We ran r2SCAN on fluorite-type H2Y and found that its formation energy per atom is -0.80 eV atom⁻¹. Measurements on it find a formation enthalpy of -228 kJ/mol, or -0.788 eV/atom.

When the (0001) facet of Ga2Sc3Zn (P-3m1, No. 164) is calculated with r2SCAN, the surface formation energy is 1.44 J m⁻².

We ran evGW0 on HHgS (P21/c, No. 14) and found that its theoretical VBM–CBM gap is 3.15 eV.

We ran r2SCAN on L12 LaPd3 (Pm-3m, No. 221) and found that its bulk elastic modulus is 119 GPa.

We ran r2SCAN+rVV10 on ordered Ge0.125Si0.875 (P-43m, No. 215) and found that its formation energy per atom is 0.00 eV atom⁻¹.

When L12 Mn3Sb is calculated with r2SCAN, the elastic shear modulus is 43 GPa and the elastic modulus (E) is 107 GPa.

We ran r2SCAN on the (10-12) surface of C14 ZrFe2 (P63/mmc) and found that its WF is 3.50 eV.

When Ni2TiO4 (Fd-3m) is calculated with r2SCAN, the formation energy per atom is -2.10 eV atom⁻¹.

When the (10-17) facet of BiKTe2 (R-3m, No. 166) is calculated with r2SCAN+rVV10, the surface formation energy is 0.37 J m⁻².

When AsCsMg (P4/nmm, No. 129) is calculated with r2SCAN+rVV10, the bulk elastic modulus is 26 GPa.

When HfO6Sn2 (P42/mnm, No. 136) is calculated with r2SCAN, the magnetization M is 0.00 μB/atom.

We ran r2SCAN+rVV10 on AgAlHg2Se4 (I-42m, No. 121) and found that its formation energy per atom is -0.47 eV atom⁻¹.